| Crystal | Space group | Case | Method | Remark | Result |
|---|---|---|---|---|---|
| aminated m-HfO2(001) (3.8 μ-NH2 nm⁻², 3.8 μ-OH nm⁻²) | - | surface O atom (bonded to 2 Hf, and to Si of the adsorbate; accepting an H bond from O; 0.3 Å below the adsorbate-free surface's top heavy atom) beside intact adsorbed SiF4, θ = 0.95 nm⁻² | r²SCAN ΔSCF on r²SCAN+rVV10 geometries | its lab check passed, but had no case like this; the surface is metastable, as it has a lower form | O 1s binding energy (referenced to the vacuum level of the adsorbate-free surface, calibrated to one measured line) 535.76 eV; O 1s binding energy shift relative to the substrate peak 1.05 eV; initial-state term of ΔEB(O 1s) relative to the substrate line 0.37 eV; final-state contribution to the O 1s core-level shift relative to the substrate peak 0.68 eV |
| ZnInGaO4 | R3m | Pt atom occupying a Ga lattice site (Pt_Ga), ordered model, charge 0, 1 unpaired electron, Nd = 1·10²⁰ cm⁻³, directional average | r²SCAN + T-matrix and Boltzmann transport | this method missed its lab check; leaves out scattering by the defect's spin or reorientation; the real, disordered material conducts heat much less well | 200 K lattice thermal conductivity 23.5 W m⁻¹ K⁻¹; 400 K lattice thermal conductivity 12.0 W m⁻¹ K⁻¹; 600 K lattice thermal conductivity 8.13 W m⁻¹ K⁻¹ |
| HfSiO4 | I41/amd | Sn on Hf's site, charge -1, spin 1/2, about D2d symmetry, nucleus: Si with 4 O at 1.61 to 1.63 Å, 3.65 Å from the atom with the most spin, mean of 4 alike | DD-PBE0 on HSE06 geometries | this charge is never the stable one; the isotropic part lacks core polarization | Si-29 contact hyperfine constant -16.0 MHz; ²⁹Si anisotropic HFCC A_aniso (A∥ = A_iso + 2A_aniso) -1.42 MHz |
| In substituting for P near the interface between Al2O3 and In-terminated InP(001) | - | 1.1 Å into the InP from interface 2, the lower cation-terminated (001) face of InP against Al2O3, at a site bonded to 4 In | HSE06 hybrid DFT | one site in one model; this method missed its lab check | isotropic part of the 115In hyperfine tensor at the atom with the largest spin, charge state -1 2.7 MHz |
| reaction Ru(CH3)Cp(CO)2* + O* → Ru(CH3)Cp(CO)* + CO2* on Ru(0001) precovered with 10.1 O per nm² | - | cell cross-section 1.59 nm^2 | harmonic transition-state theory on RPBE//rev-vdW-DF2 | the barrier may be too high, as the path starts above the reactants' lowest state; the barrier may be too low, as DFT didn't follow the whole path; DFT didn't follow the whole path; may be too fast, as any rise to the separated fragments isn't counted | log10 of the forward rate constant in s⁻¹ at 200 °C, per site at unit coverages 5.0; log10 of the forward rate constant in s⁻¹ at 300 °C, per site at unit coverages 6.6; log10 of the forward rate constant in s⁻¹ at 400 °C, per site at unit coverages 7.8 |
| AlGaSeTe2 monolayer (α-In2Se3 type, Te-Al-Se-Ga-Te bottom to top) | - | optimized from a polar initial structure, lower metal tetrahedrally and upper metal octahedrally coordinated | HSE06 on r²SCAN+rVV10 geometries | not checked against measurements; the polar form is unstable; another form is lower than the polar one | calculated Eg 1.20 eV |
| clean (100) surface of TiN | - | C atom (in C3H8N; bonded to 2 H, N and C) of the adsorbed product of the step Zr(NEtMe)4 → Zr(NEtMe)3* + NEtMe*, θ = 0.86 nm⁻² | PBEsol ΔSCF on r²SCAN+rVV10 geometries | its lab check passed, but had no case like this; the product may have lower forms; the hole is probably overscreened in this small cell | C 1s BE (vs. EF, one-point calibration to experiment) 286.26 eV |
| W self-adatom on W(110) with 25 at.% Mo in the outermost layer | - | - | RPBE | not checked against measurements; the added element's arrangement is assumed | lowest hopping diffusion barrier 0.904 eV |
| amorphous In-Ga-Zn oxide (In:Ga:Zn = 2:1:2) | - | In atom (with a share of the trapped electrons; neighbours O at 2.15, 2.19, 2.20 and 2.57 Å; nearest metal In at 2.93 Å; 1.46 Å from the defect) at an O vacancy (charge 0; the missing O was bonded to 2 In and 1 Ga; nearest metals In at 1.5 Å, In at 2.0 Å, Ga at 2.1 Å, Ga at 3.2 Å and Zn at 3.4 Å) | LAK on r²SCAN geometries | such values missed their lab check, which had only other elements; a learned potential made the glass; the sign means little, as η is near 1 | ¹¹⁵In quadrupolar coupling constant C_Q -254 MHz; EFG asymmetry parameter η 0.85 |
| zinc-blende GaAs | - | Si atom occupying a Ga lattice site complexed with H in an interstitial position (Si_Ga–H_i), charge +1, spin 1/2, about C3v symmetry, nucleus: As with 1 H at 1.86 Å and 3 Ga at 2.43 Å, with the most spin | HSE06 hybrid DFT | this charge is never the stable one; the isotropic part lacks core polarization; in a test radical the isotropic part was over 25% off the all-electron value | smallest-magnitude principal value of the ⁷⁵As hyperfine tensor -32.9 MHz; arsenic-75 hyperfine tensor eigenvalue with the middle absolute value -32.9 MHz; arsenic-75 hyperfine tensor eigenvalue with the largest absolute value 545 MHz |
| bare Al(111) surface | - | band of the rock of CH3 bonded to N (the 2nd highest in wavenumber of 3 such; one mode per cell) at the reacting site after the step SiMe3* → SiMe2* + Me* (earlier: SiMe3(NMe2) dissociates at its bond to NMe2), supercell cross-section 1.1 nm² | rev-vdW-DF2 | such values missed their lab check in r2SCAN+rVV10; the product may have lower forms | ω_harm 1129 cm-1 |
| two O-for-Se substitutions on adjacent sites of one Se plane in free-standing 2H-phase monolayer MoSe2 | - | - | r²SCAN+rVV10 | not checked against measurements | binding energy Eb for neutral defects (energy cost of separating the pair) -0.07 eV |
| monoclinic ZrO2 | P21/c | F atom occupying an O lattice site complexed with a Sr atom occupying a Zr lattice site (F_O–Sr_Zr), charge 0, spin 1/2, on the O site with 3 Zr at a mean 2.09 Å, about C1 symmetry, nucleus: Zr with 7 O at 2.05 to 2.25 Å, 3.12 Å from the atom with the most spin | DD-PBE0 on HSE06 geometries | this charge is never the stable one | e²qQ/h (⁹¹Zr) -22.6 MHz; atomic spin population (Voronoi partitioning) -0.004 electrons |
| B4 ZnO | - | P atom occupying an O lattice site (P_O), chemical potentials referenced to the elemental phases | HSE06 hybrid DFT | not checked against measurements | E_f(q = +3, EF = E_VBM) 0.55 eV; E_f(q = 0, EF = E_VBM) 5.44 eV; E_f(q = -1, EF = E_VBM) 7.18 eV |
| amorphous 1:2:1 indium-gallium-zinc oxide | - | O atom (bonded to 1 In, 2 Ga and 1 Zn at 1.90 to 2.19 Å), pristine, quenched model 8 | HSE06 on r²SCAN geometries | such values missed their lab check; a learned potential made the glass | C_Q(¹⁷O) -1.21 MHz |
| antipolar orthorhombic Pbca HfO2 with an uncompensated oxygen-vacancy concentration of 3.12% of O sites | - | in its most stable orientation for a coherent match to the (111) plane of the polar polymorph under 0% biaxial strain, Hf32O62 supercell | DFT-LDA | not checked against measurements | energy difference from the polar Pca2_1 film, E − E_film(Pca2_1) -19.6 meV per formula unit |